RPBE//r2SCAN+rVV10 predicts that the etch step (*Si)SiCl3 → *SiCl + SiCl2(g) (SiCl2 leaving; once the site has reacted with 2 HCl) on Si(111) with one H on each top Si atom (cell area 1.15 nm²) (remark: not checked against measurements) has a reaction energy (to the adsorbed products, before desorption) of 0.94 eV. r2SCAN+rVV10//rev-vdW-DF2 predicts that the reaction HCO* → CH* + O* on Mo(111) (remark: not checked against measurements) has a reaction energy (each species adsorbed separately) of -1.58 eV. rev-vdW-DF2 predicts that the reaction CH2NCCH* → CHCNCH* + H* on Al/Co-terminated CoAl(110) (remark: not checked against measurements) has a reaction energy (each species adsorbed separately) of -0.53 eV. rev-vdW-DF2 predicts that the reaction Ru(cyclo[C(C(CH3)2)CHCHC(CH3)CHCH])(chd)* → Ru(chd)* + cyclo[C(C(CH3)2)CHCHC(CH3)CHCH]* on Ru(0001) (chd: 1,3-cyclohexadiene) (remark: this method puts whole depositions too far uphill; a bond is so stretched that an adsorbate may be little more than its pieces) has a reaction energy (each species adsorbed separately) of -0.97 eV. rev-vdW-DF2 predicts that the reaction Ru(acac)* → Ru(CH3C(O)CC(CH3)O)* + H* on Al-terminated RuAl(100) (acac: acetylacetonate) (remark: this method puts whole depositions too far uphill) has a reaction energy (each species adsorbed separately) of 0.70 eV. r2SCAN+rVV10 gives the reaction Br* + H* → HBr(g) (recombinative desorption) at two neighbouring rebonded atoms at a step's foot (Si-Br and Ge-H) on otherwise clean Si(001)-2×1 with rebonded SB steps (4.73 nm² cell) (remark: not checked against measurements; a structure isn't fully relaxed; the steps were kept buckled, though a level form with spins is lower in some methods) a reaction energy (to the separated products) of 2.68 eV. r2SCAN on r2SCAN+rVV10 geometries gives the reaction Al-O + H2O → Al-OH + H-O of one molecule with one Al-O bond in amorphous Al2SiO5 (at one 1.92 Å bond picked for a low transition state, with the attacked Al bonded to 5 O, and the leaving O to 3 Al at angles of 124° and 127° to the bond) (remark: the same calculation in r2SCAN+rVV10 missed its lab check on reaction energies; a learned potential made the glass; other bonds change too; the search is unsure in glasses with a metal) a reaction energy (from the free gas and the empty glass, negative if favourable) of -1.24 eV. RPBE//r2SCAN+rVV10 predicts that the reaction O-SiH2(NEt2)* + NH2 → O-SiH2(NEtCHMe)* + NH3 (hydrogen abstraction by a radical; following O-H* + SiH2(NEt2)2 → O-SiH2(NEt2)* + HNEt2; the grafted Si is bonded to one O of the surface) on α-cristobalite SiO₂(101) with a single-silanol surface concentration of 4.9 × 10¹⁴ cm⁻² (simulation cell of area 1.63 nm²) (remark: not checked against measurements) has a reaction energy (from the separated reactants to the separated products) of -0.73 eV, a reaction energy (from the separated reactants to the adsorbed products, before desorption) of -0.71 eV and a desorption energy of the gaseous product of -0.02 eV. optB88-vdW//r2SCAN+rVV10 gives the reaction Ru(EtCp)(dmpd) → Ru(dmpd)* + EtCp* (Ru(EtCp)(dmpd) = (2,4-dimethylpentadienyl)(ethylcyclopentadienyl)ruthenium) on pristine W(110) (supercell area of 1.13 nm²) (remark: not checked against measurements) a reaction energy (from the separated reactants to the adsorbed products, with the surface annealed) of -4.09 eV. optB88-vdW//rev-vdW-DF2 predicts that the reaction of Al(C₂H₅)* with H* forming Al* and C₂H₆* on Al/Ni-terminated NiAl(110) (remark: this method puts whole depositions too far uphill) has a reaction energy (each species adsorbed separately) of 0.50 eV. rev-vdW-DF2 predicts that the HBr_ads → Br_ads + H_ads step on Si-terminated TiSi₂(111) with the C54 structure (remark: not checked against measurements) has a reaction energy (each species adsorbed separately) of -1.18 eV. rev-vdW-DF2//r2SCAN+rVV10 gives the etch step (*N)3Si(NH2) + H2O(g) → (*N)2Si(NH2)(OH) + *NH (H2O breaking the Si-N back bond) on a-Si₃N₄ with 4.3 NH₂/nm² and 4.3 NH/nm² (initial d(Si-N) = 1.72, 1.75, 1.77, 1.77 Å at the reacting Si, 1.77 Å bond broken, cell area 1.16 nm²) (remark: not checked against measurements; its edge-sharing tetrahedra may be unusually reactive; one patch of a glass that a learned potential made; one site of one small amorphous model; the surface is metastable, as it has a lower form) a reaction energy (from the separated reactants to the product) of 0.83 eV. RPBE//rev-vdW-DF2 predicts that the decomposition of adsorbed SiH₃N(C(CH₃)(NCH(CH₃)₂))(CH(CH₃)₂) to adsorbed N,N'-diisopropylacetamidinate and adsorbed SiH₃ on Co(0001) (iPr-amd: N,N'-diisopropylacetamidinate) (remark: not checked against measurements) has a reaction energy (each species adsorbed separately) of -0.82 eV. HSE06-D3(BJ)//r2SCAN+rVV10 gives the reaction In (adatom) + Si (top layer) → In (top layer) + Si (adatom) (an adatom's exchange into the top layer) on clean Si(001)-2×1, strained by −1.5% in its plane (2.29 nm² cell) (remark: not checked against measurements) a reaction energy of 1.07 eV. r2SCAN+rVV10 predicts that the reaction EtOH → OEt* + H* (by O-H scission; EtOH = ethanol) on pristine Cu(111) (supercell area of 0.88 nm²) (remark: not checked against measurements) has a reaction energy (from the separated reactants to the adsorbed products, with the surface annealed) of -0.92 eV. r2SCAN+rVV10//rev-vdW-DF2 predicts that the reaction CH2C(CH2)N* → CH2CN* + CH2* on Si-terminated NiSi2(111) (remark: not checked against measurements) has a reaction energy (each species adsorbed separately) of 1.29 eV. rev-vdW-DF2//r2SCAN+rVV10 predicts that the reaction O-H* + Hf(MeCp)2Me(OMe) → O-Hf(MeCp)2(OMe)* + CH4 (Hf(MeCp)2Me(OMe) = methoxo(methyl)bis(methylcyclopentadienyl)hafnium) on amorphous Ta₂O₅ film surface with an areal OH density of 4.7/nm² (supercell area of 1.27 nm²) (remark: not checked against measurements; one patch of a glass that a learned potential made; the slab has a lower form) has a reaction energy (from the separated reactants to the adsorbed products) of -3.01 eV, a reaction energy (from the separated reactants to the separated products) of -2.81 eV and a desorption energy of the gaseous product of 0.20 eV. rev-vdW-DF2 gives splitting of chemisorbed SiH₂I₂ into adsorbed SiH₂I and an iodine adatom on Si-terminated CoSi₂(111) (remark: not checked against measurements) a reaction energy (each species adsorbed separately) of -1.33 eV. r2SCAN on r2SCAN+rVV10 geometries predicts that the reaction Si-O + NH3 → Si-NH2 + H-O of one molecule with one Si-O bond in BPSG with an atomic ratio B:P:Si = 3:2:14 (modeled as Si₂₈B₆P₄O₇₅) (representative scissile bond of 1.64 Å, attacked Si center 4-fold coordinated by O, departing O 2-fold by Si with a bond angle of 128°) (remark: the same calculation in r2SCAN+rVV10 missed its lab check on reaction energies; the glass is a bond-switching model) has a reaction energy (from the free gas and the empty glass, negative if favourable) of 0.97 eV. RPBE//rev-vdW-DF2 gives the reaction Ti(cyclo[CCHCHCHCH])(CH3)2(Cp)* → Ti(CH3)2(Cp)* + cyclo[CCHCHCHCH]* on Al-terminated Al3Ti(110) (remark: this method puts whole depositions too far uphill) a reaction energy (each species adsorbed separately) of 0.21 eV. PBE0-D3(BJ) on r2SCAN+rVV10 geometries predicts that the reaction Si-N + HF → Si-F + H-N of one molecule with one Si-N bond in glassy Si₂N₂O (attack at the Si of one SiN3O1 unit, 1.63 Å bond picked for low saddle-point energy, leaving N shared by 2 Si with a bridging angle of 126°) (remark: the same calculation in r2SCAN+rVV10 missed its lab check on reaction energies; a learned potential made the glass; the molecule splits at another bond first; the attacked bond doesn't fully break) has a reaction energy (from the free gas and the empty glass, negative if favourable) of -0.78 eV. r2SCAN+rVV10//rev-vdW-DF2 gives the elementary step SiI₃CH₃* + * → SiI₂CH₃* + I* on tetragonal WSi₂(112) with Si termination (remark: not checked against measurements) a reaction energy (each species adsorbed separately) of -1.71 eV. r2SCAN+rVV10//rev-vdW-DF2 gives the decomposition of surface-bound CHCHC to surface-bound CCHC and H on Rh(111) with 7.9 coadsorbed O atoms per nm² (A = 1.01 nm²) (remark: not checked against measurements; the layer rearranges into a higher form than its reference, and a lower one may exist; the search may have missed a lower arrangement of the layer; the slab's lower magnetic state isn't used) a reaction energy (each species adsorbed separately) of 0.56 eV. optB88-vdW//rev-vdW-DF2 gives the reaction CF3C(O)O* → CF3* + CO2* on Ir(211) (remark: not checked against measurements) a reaction energy (each species adsorbed separately) of -0.01 eV. r2SCAN+rVV10 gives the reaction O-H* + BCl3 → O-BCl2* + HCl on amorphous Al₂O₃ film surface with an areal OH density of 7.2/nm² (supercell area of 1.11 nm²) (remark: not checked against measurements; one patch of a glass that a learned potential made; other bonds change too; the slab has a lower form) a reaction energy (from the separated reactants to the adsorbed products) of -1.71 eV, a reaction energy (from the separated reactants to the separated products) of -1.13 eV and a desorption energy of the gaseous product of 0.58 eV. r2SCAN+rVV10 predicts that the reaction O-H* + HfCl4 → O-HfCl3* + HCl at a full inhibitor layer of aniline (bound by aniline + OH* → C6H6N* + H2O; 2.3 per nm²) on hydroxylated monoclinic ZrO2(-111), with 4.5 bridging OH per nm² (1.33 nm² cell) (remark: not checked against measurements; the separated products may be too high) has a reaction energy (from the separated reactants to the separated products) of -1.28 eV. optB88-vdW//r2SCAN+rVV10 gives the reaction Ru(tmm)(CO)3 → Ru(tmm)(CO)2* + CO (Ru(tmm)(CO)3 = tricarbonyl(trimethylenemethane)ruthenium) at a full inhibitor layer of bis(dimethylamino)dimethylsilane (bound by SiMe2(NMe2)2 + H* → SiC4H12N* + C2H7N; 1.7 per nm²), less one molecule per cell, on amorphous HfO₂ film surface with an areal OH density of 6.7/nm² (supercell area of 1.19 nm²) (remark: not checked against measurements; one patch of a glass that a learned potential made) a reaction energy (from the separated reactants to the adsorbed products) of -0.19 eV and a reaction energy (from the separated reactants to the separated products) of 0.33 eV. rev-vdW-DF2 predicts that the reaction Me-amd* → CH3NC(CH3)NCH2* + H* on Ru/Si-terminated CsCl-type RuSi(110) (Me-amd: N,N'-dimethylacetamidinate) (remark: not checked against measurements) has a reaction energy (each species adsorbed separately) of 0.39 eV. RPBE//rev-vdW-DF2 gives AlH(CH₃)(ads) → AlH(ads) + CH₃(ads) on mixed-terminated (Al/Ir) IrAl(110) (remark: this method puts whole depositions too far uphill; a bond is so stretched that an adsorbate may be little more than its pieces) a reaction energy (each species adsorbed separately) of 1.03 eV. HSE06-D3(BJ)//r2SCAN+rVV10 gives the reaction [C2H5O]* + MoCl5 → Cl* + [C2H5O]MoCl4 at a full inhibitor layer of ethanol (bound by EtOH + OH* → C2H5O* + H2O; 4.1 per nm²), less one molecule per cell, on amorphous TiO2 with 4.1 OH per nm² (1.46 nm² cell) (remark: not checked against measurements; one patch of a glass that a learned potential made) a reaction energy (from the separated reactants to the separated products) of -0.48 eV.